{"compound": "Zr2NbSe3Te2S", "space_group": "Cm, no. 8", "method": "LDA", "remark": "doubtful: it includes the strain energy of another functional's geometry", "formation enthalpy [eV/atom]": -1.1}
{"compound": "ordered SnSe0.75S0.25", "space_group": "C2, no. 5", "method": "SCAN+rVV10", "formation enthalpy [eV/atom]": -0.2}
{"compound": "CdSn2O3", "space_group": "P21/m, no. 11", "method": "rev-vdW-DF2", "formation enthalpy [eV/atom]": -1.2}
{"compound": "Sc2GeO4", "space_group": "Fd-3m, no. 227", "method": "PBEsol", "formation enthalpy [eV/atom]": -2.8}
{"compound": "Pd3Hf5", "space_group": "P4/mmm, no. 123", "method": "PBEsol", "formation enthalpy [eV/atom]": -0.5}
{"compound": "In3AlSb4", "space_group": "P4/mmm", "method": "HSE06", "remark": "doubtful: it includes the strain energy of another functional's geometry", "formation enthalpy [eV/atom]": 0.0}
{"compound": "Cd6Hg2S7Se", "space_group": "P3m1, no. 156", "method": "MACE-MPA-0 (machine-learned potential)", "formation enthalpy [eV/atom]": -0.5}
{"compound": "Au2Ag2Mg6Ba", "space_group": "Amm2, no. 38", "method": "TM", "remark": "doubtful: it includes the strain energy of another functional's geometry", "formation enthalpy [eV/atom]": -0.3}
{"compound": "Ir3Si", "space_group": "Fm-3m", "method": "r2SCAN", "formation enthalpy [eV/atom]": 0.3, "observed": "Ir3Si (I4/mcm): formation enthalpy -36.7 kcal/mol (298 K)"}
{"compound": "KAlSeS", "space_group": "P-1", "system": "P-1 order with 43% unlike pairs", "method": "PET-OMAD-S (machine-learned potential)", "formation enthalpy [eV/atom]": -1.2}
{"compound": "ZnLaMg2As3", "space_group": "P63/mmc, no. 194", "method": "PBEsol", "formation enthalpy [eV/atom]": -0.8}
{"compound": "Hf3ScC2Se2", "space_group": "P3m1, no. 156", "method": "WC", "remark": "doubtful: it includes the strain energy of another functional's geometry", "formation enthalpy [eV/atom]": -1.3}
{"compound": "Bi2SnGa", "space_group": "Fm-3m, no. 225", "method": "SevenNet-l3i5 (machine-learned potential)", "formation enthalpy [eV/atom]": 0.1}
{"compound": "Ga2Ni3Sc", "space_group": "P63/mmc, no. 194", "method": "r2SCAN", "formation enthalpy [eV/atom]": -0.6}
{"compound": "Ag6Pd", "space_group": "R-3m, no. 166", "method": "OFR2", "remark": "doubtful: it includes the strain energy of another functional's geometry", "formation enthalpy [eV/atom]": 0.0}
{"compound": "GaW3C2", "space_group": "P63/mmc, no. 194", "method": "HSE06", "remark": "doubtful: it includes the strain energy of another functional's geometry", "formation enthalpy [eV/atom]": 0.2}
{"compound": "ZnCdSSe", "space_group": "P63mc, no. 186", "method": "vdW-DF-C09", "formation enthalpy [eV/atom]": -0.7}
{"compound": "Ag2In4BiSbS4", "space_group": "C222", "method": "r2SCAN", "formation enthalpy [eV/atom]": -0.4}
{"compound": "ZrTi2S", "space_group": "Cmcm", "method": "r2SCAN", "formation enthalpy [eV/atom]": -1.0}
{"compound": "Fe7Ni", "space_group": "Pmmm", "method": "LDA", "remark": "doubtful: it includes the strain energy of another functional's geometry", "formation enthalpy [eV/atom]": 0.0}
{"compound": "NiIr2Mo3", "space_group": "P-6m2, no. 187", "method": "PBEsol", "formation enthalpy [eV/atom]": -0.1}
{"compound": "PtZrSi3", "space_group": "P2/m, no. 10", "method": "PBEsol", "formation enthalpy [eV/atom]": -0.7}
{"compound": "Ag2CuBi3", "space_group": "P3m1", "method": "PET-MAD-S 1.6 (machine-learned potential)", "remark": "doubtful: it relaxed to a cell whose proportions differ from the given one's by over 8%", "formation enthalpy [eV/atom]": 0.3}
{"compound": "ordered Sn3.5Si2.5Pb", "space_group": "R3m, no. 160", "method": "PET-OMAD-S (machine-learned potential)", "formation enthalpy [eV/atom]": 0.2}
{"compound": "Ag2SrGeSi", "space_group": "I4mm, no. 107", "method": "MS-PBEl", "formation enthalpy [eV/atom]": -0.3}
{"compound": "SrPbV2O8", "space_group": "P-3", "method": "PBEsol", "formation enthalpy [eV/atom]": -2.2}
{"compound": "HgCsAs3O6", "space_group": "R3, no. 146", "method": "MACE-MPA-0 (machine-learned potential)", "formation enthalpy [eV/atom]": -1.3}
{"compound": "HgAg2SiSeTe3", "space_group": "P1, no. 1", "method": "PBEsol", "formation enthalpy [eV/atom]": 0.0}
{"compound": "AlAgMgSe3", "space_group": "Cm, no. 8", "method": "HSE06", "remark": "doubtful: it includes the strain energy of another functional's geometry", "formation enthalpy [eV/atom]": -1.0}
{"compound": "MnCo3Fe4B4", "space_group": "Amm2, no. 38", "method": "r2SCAN", "formation enthalpy [eV/atom]": -0.3}
{"compound": "WTa3O8", "space_group": "I4/mmm, no. 139", "method": "r2SCAN", "formation enthalpy [eV/atom]": -2.3}
{"compound": "Co8Ta", "space_group": "I4/mmm, no. 139", "system": "in the ferromagnetic phase", "method": "HSE06", "remark": "doubtful: it includes the strain energy of another functional's geometry", "formation enthalpy [eV/atom]": 0.0}